Within DFT-PBEsol, Cr2Rh3Ru3Zn4 (No. 47) ((2,2) superlattice) is found to have a spin polarization near the Fermi level of 27.13 %.
Within DFT-PBEsol, FeCoNi2 (Pmm2) is found to have a magnetization M of 1.4 μB per atom.
Within PET-OMat-S (machine-learned potential), inverse Heusler CoFe2Ga is found to have a ΔH_f of -0.1 eV per atom.
Within BEEF-vdW, PdPt2NiGe2 (P3m1) (remark: doubtful: it includes the strain energy of another functional's geometry) is found to have a ΔH_f of -0.3 eV per atom.
Within DFT-PBEsol, B2C2Co4DyLa (No. 38) ((1,1) superlattice) (remark: not the ground state) is found to have a volume of 12 Å³/atom.
CoFe3In4 (No. 123) was studied in SevenNet-l3i5 (machine-learned potential), where its K_0 equals 144 GPa.
La2MnRh2 (Immm) was studied in DFT-PBEsol, where its calculated bandgap equals 0.0 eV.
Within BLYP, CrAu5 (Cmmm) (remark: doubtful: it includes the strain energy of another functional's geometry) is found to have a ΔH_f of 0.0 eV per atom.
2H-tantalum disulfide was studied in r²SCAN+D3(BJ), where its density of states N(E) averaged over approximately E_F ± 0.4 eV equals 0.612 states/eV per atom.
Fe2Ni2TaZn (No. 44) ((1,1) superlattice) was studied in DFT-r2SCAN, where its density of states N(E) averaged over approximately E_F ± 0.4 eV equals 0.782 states/eV per atom, its spin polarization near the Fermi level equals -30.99 % and its maximum local spin moment equals 2.582 Bohr magnetons.
Na2SrS2 (P-3m1) was studied in DFT-PBEsol, where its direction-averaged hole mass m_h (harmonic mean) equals 1.609 m_e and its largest normal-mode wavenumber at the simulation cell's Brillouin-zone center equals 229.5 cm-1.
Within MACE-MPA-0 (machine-learned potential), La2AlFeO6 (R-3m) (2 + 2 superlattice) is found to have a K_0 of 173 GPa.